CaCdLaAg in #99 by DFT-r2SCAN => crystallographic density D_x 5.978 g/cm3, nearest-neighbor distance averaged over all atoms 3.265 Å, cell length a 3.767 Å, unit-cell parameter c 7.815 Å, mean bond length between the Cd site and its 14 nearest neighbours 3.550 Å
Be2HgZn3Te6 in P3m1 by DFT-r2SCAN => crystallographic density D_x 5.903 g/cm3, nearest-neighbor distance averaged over all atoms 2.575 Å, cell length a 4.258 Å, unit-cell parameter c 21.14 Å, mean bond length between the Be site and its 4 nearest neighbours 2.541 Å
BaAu in #194 by DFT-r2SCAN => crystallographic density D_x 7.960 g/cm3, nearest-neighbor distance averaged over all atoms 3.089 Å, cell length a 5.389 Å, unit-cell parameter c 5.545 Å, mean bond length between the Au site and its 2 nearest neighbours 2.772 Å
calcium hafnate in #12 by DFT-r2SCAN => crystallographic density D_x 6.305 g/cm3, nearest-neighbor distance averaged over all atoms 2.057 Å, cell length a 11.72 Å, b-axis length 3.724 Å, unit-cell parameter c 6.479 Å, conventional unit cell angle β 96.70 °